{"compound": "strontium zinc iridium oxide (Sr2ZnIrO6)", "space_group": "No. 2", "method": "r2SCAN", "crystallographic density D_x [g/cc]": 7.11}
{"compound": "Ba2Pd", "space_group": "Pnnm", "method": "r2SCAN", "crystallographic density D_x [g/cc]": 4.69}
{"compound": "C10H6O4", "space_group": "No. 43", "method": "r²SCAN+rVV10", "crystallographic density D_x [g/cc]": 1.63}
{"compound": "Ti2Mn2Ir2GaSi", "space_group": "No. 115", "method": "r2SCAN", "crystallographic density D_x [g/cc]": 10.8}
{"compound": "Rh2AsO6", "space_group": "No. 58", "method": "r2SCAN", "crystallographic density D_x [g/cc]": 6.66}
{"compound": "intermetallic La5Pt", "space_group": "No. 8", "method": "r2SCAN", "remark": "elastically unstable", "crystallographic density D_x [g/cc]": 7.01}
{"compound": "In3HfF7", "space_group": "Cm", "method": "r2SCAN", "crystallographic density D_x [g/cc]": 4.97}
{"compound": "GaTi4Se8", "space_group": "F-43m", "method": "r2SCAN", "crystallographic density D_x [g/cc]": 5.13}
{"compound": "BaLaAgSeS2", "space_group": "No. 63", "method": "r²SCAN+rVV10", "remark": "elastically unstable", "crystallographic density D_x [g/cc]": 5.36}
{"compound": "strontium silver tin germanide (Sr2Ag3Sn4Ge)", "space_group": "No. 115", "method": "r2SCAN", "crystallographic density D_x [g/cc]": 6.74}
{"compound": "quadruple perovskite PrMn7O12", "space_group": "No. 12", "method": "r²SCAN+U", "crystallographic density D_x [g/cc]": 5.70}
{"compound": "lanthanum nickel gallium germanide (LaNiGa2Ge)", "space_group": "No. 44", "method": "r2SCAN", "crystallographic density D_x [g/cc]": 7.38}
{"compound": "La2CoCuZn", "space_group": "P21/m", "method": "r2SCAN", "crystallographic density D_x [g/cc]": 7.14}
{"compound": "SrLaRu2O6", "space_group": "Pmn21", "method": "r2SCAN", "crystallographic density D_x [g/cc]": 7.08}
{"compound": "manganese zirconium niobium oxide (MnZrNbO6)", "space_group": "No. 102", "method": "r²SCAN+U", "crystallographic density D_x [g/cc]": 5.25}
{"compound": "barium calcium manganese selenide (BaCaMnSe3)", "space_group": "No. 63", "method": "r²SCAN+rVV10", "remark": "elastically unstable", "crystallographic density D_x [g/cc]": 4.72}
{"compound": "lanthanum palladium tin germanide (LaPdSnGe)", "space_group": "No. 63", "method": "r2SCAN", "crystallographic density D_x [g/cc]": 7.72}
{"compound": "CuPtSbO6", "space_group": "No. 163", "method": "r2SCAN", "crystallographic density D_x [g/cc]": 8.05}
{"compound": "vanadium molybdenum fluoride (VMoF6)", "space_group": "No. 225", "method": "r²SCAN+U", "crystallographic density D_x [g/cc]": 3.41}
{"compound": "Sc4Mg2Hf", "space_group": "Cmmm", "method": "r2SCAN", "crystallographic density D_x [g/cc]": 3.97}
{"compound": "potassium cerium selenide (KCeSe4)", "space_group": "No. 125", "method": "r²SCAN+rVV10", "crystallographic density D_x [g/cc]": 4.91}
{"compound": "YVO2(SeO3)2", "space_group": "Aem2", "method": "r2SCAN", "crystallographic density D_x [g/cc]": 4.57, "observed": "YVO2(SeO3)2 (phase not stated): density 4.571 g/cm³ (orthorhombic, space group Amb2 setting, X-ray diffraction)"}
{"compound": "magnesium aluminum vanadium oxide (MgAlVO4)", "space_group": "No. 74", "method": "r²SCAN+U", "crystallographic density D_x [g/cc]": 3.98}
{"compound": "zinc rhodium fluoride (ZnRhF5)", "space_group": "No. 15", "method": "r2SCAN", "crystallographic density D_x [g/cc]": 4.97}
{"compound": "intermetallic Ti5V8", "space_group": "No. 166", "method": "r2SCAN", "remark": "elastically unstable", "crystallographic density D_x [g/cc]": 5.45}
{"compound": "ZrCo4Au", "space_group": "F-43m", "method": "r2SCAN", "crystallographic density D_x [g/cc]": 10.8}
{"compound": "NpSbTe", "space_group": "P4/nmm", "method": "r²SCAN+rVV10", "crystallographic density D_x [g/cc]": 9.28}
{"compound": "strontium nickel iridium phosphide (SrNiIrP2)", "space_group": "No. 119", "method": "r2SCAN", "remark": "elastically unstable", "crystallographic density D_x [g/cc]": 7.42}
{"compound": "calcium palladium aluminum silicide (Ca2Pd3Al4Si)", "space_group": "No. 115", "method": "r2SCAN", "crystallographic density D_x [g/cc]": 4.74}
{"compound": "intermetallic NiRh3Ga2", "space_group": "No. 123", "method": "r2SCAN", "crystallographic density D_x [g/cc]": 10.7}
{"compound": "intermetallic ScNiRhGa", "space_group": "No. 216", "method": "r2SCAN", "crystallographic density D_x [g/cc]": 8.03}
{"compound": "intermetallic Sr2Pt4In3Bi", "space_group": "No. 115", "method": "r2SCAN", "crystallographic density D_x [g/cc]": 10.4}